Simulation summary

According to r2SCAN+rVV10, Ge3Pb2C3 [P-6m2] has a formation energy of 2.05 eV per atom. At the SCAN level, lithium metavanadate [No. 148] shows a formation energy of -2.57 eV per atom. According to BEEF-vdW, Pt2Zr2O [P4/mmm] has a formation energy of -1.15 eV per atom. According to SevenNet-0 (machine-learned potential), Ag2 Al1 Cu1 Sc4 [No. 166] has a formation energy of -0.34 eV per atom. At the mBEEF level, Cr1 Tl1 [No. 227] shows a formation energy of 0.41 eV per atom. At the DFT (PBEsol) level, La3 Lu2 O9 Y1 [No. 156] shows a formation energy of -3.52 eV per atom. At the rev-vdW-DF2 level, S2 Se2 Ti1 Zr1 [No. 12] shows a formation energy of -1.39 eV per atom. According to r2SCAN meta-GGA, Ba7 Bi2 O2 Sc1 [No. 139] has a formation energy of -1.32 eV per atom. At the SevenNet-0 (machine-learned potential) level, Co1 La1 Zn1 [No. 189] shows a formation energy of -0.22 eV per atom. At the AM05 level, Cl5 Cs2 Tl1 [No. 107] shows a formation energy of -1.36 eV per atom. At the PET-OMat-S (machine-learned potential) level, Pt1 Se6 Sn1 Ti1 [No. 162] (remark: doubtful: it includes the strain energy of another functional's geometry) shows a formation energy of -0.59 eV per atom. At the DFT-LDA level, Ag1 Bi2 Sb1 [No. 47] shows a formation energy of 0.17 eV per atom. According to PET-OMat-S (machine-learned potential), Al1 Mo3 Pt1 Ti1 W2 [No. 6] has a formation energy of -0.22 eV per atom. According to DFT (PBEsol), Ge1 S2 Sr1 [No. 123] has a formation energy of -1.14 eV per atom. According to RPA@PBEsol, Al1 In1 Mn2 [No. 123] (remark: doubtful: it includes the strain energy of another functional's geometry) has a formation energy of -0.05 eV per atom. According to HSE06 hybrid DFT, AlScPt2Ga2 [P-3m1] (remark: doubtful: it includes the strain energy of another functional's geometry) has a formation energy of -0.94 eV per atom.